Na16PdO7 [Fm-3m], gap: G0W0, wavelength: 589, thickness: 500 / r2SCAN with independent particles and G0W0's gap, at 589 nm / refractive index at 589 nm (for photon energies below the direct gap) 2.11 / birefringence at 589 nm (if below the direct band gap) 0.000
cadmium selenocyanate [P2₁/c, no. 14], gap: HSE06, wavelength: 589, thickness: 500 / r2SCAN with independent particles and HSE06's gap, at 589 nm / refractive index at 589 nm (for photon energies below the direct gap) 2.08 / birefringence at 589 nm (if below the direct band gap) 0.452
HfNaF₅ [Cmcm, no. 63], gap: HSE06, wavelength: 589, thickness: 500 / r2SCAN with independent particles and HSE06's gap, at 589 nm / refractive index at 589 nm (for photon energies below the direct gap) 1.45 / birefringence at 589 nm (if below the direct band gap) 0.014
diboron trisulfide [P1, no. 1], gap: G0W0, wavelength: 589, thickness: 500 / r2SCAN with independent particles and G0W0's gap, at 589 nm / refractive index at 589 nm (for photon energies below the direct gap) 2.11 / birefringence at 589 nm (if below the direct band gap) 0.606
ScCsSe₂ [R3̄m, no. 166], gap: own, wavelength: 589, thickness: 500 / r2SCAN+rVV10 with independent particles and r2SCAN+rVV10's gap, at 589 nm / refractive index at 589 nm (for photon energies below the direct gap) 2.95 / birefringence at 589 nm (if below the direct band gap) 0.307
LiGeBr3 [R-3], gap: G0W0, wavelength: 589, thickness: 500 / r2SCAN+rVV10 with independent particles and G0W0's gap, at 589 nm / refractive index at 589 nm (for photon energies below the direct gap) 2.18 / birefringence at 589 nm (if below the direct band gap) 0.004
WSBr4 [I4], gap: HSE06, wavelength: 589, thickness: 500 / r2SCAN+D4 with independent particles and HSE06's gap, at 589 nm / refractive index at 589 nm (for photon energies below the direct gap) 2.66 / birefringence at 589 nm (if below the direct band gap) 0.278
ZnNa₄PCl₃ [P6₃/mmc, no. 194], gap: HSE06, wavelength: 589, thickness: 500 / r2SCAN with independent particles and HSE06's gap, at 589 nm / refractive index at 589 nm (for photon energies below the direct gap) 2.12 / birefringence at 589 nm (if below the direct band gap) 0.429
CaBr2O4 [C2/m], gap: HSE06, wavelength: 589, thickness: 500 / r2SCAN with independent particles and HSE06's gap, at 589 nm / refractive index at 589 nm (for photon energies below the direct gap) 2.08 / birefringence at 589 nm (if below the direct band gap) 0.657
antifluorite Li2S [Fm-3m], gap: HSE06, wavelength: 589, thickness: 500 / r2SCAN with independent particles and HSE06's gap, at 589 nm / refractive index at 589 nm (for photon energies below the direct gap) 1.99 / birefringence at 589 nm (if below the direct band gap) 0.000
LuLi₃F₆ [R3, no. 146], gap: HSE06, wavelength: 589, thickness: 500 / r2SCAN+rVV10 with independent particles and HSE06's gap, at 589 nm / refractive index at 589 nm (for photon energies below the direct gap) 1.46 / birefringence at 589 nm (if below the direct band gap) 0.010
SrCaSi2N4 [I-4], gap: HSE06, wavelength: 589, thickness: 500 / r2SCAN with independent particles and HSE06's gap, at 589 nm / refractive index at 589 nm (for photon energies below the direct gap) 2.14 / birefringence at 589 nm (if below the direct band gap) 0.043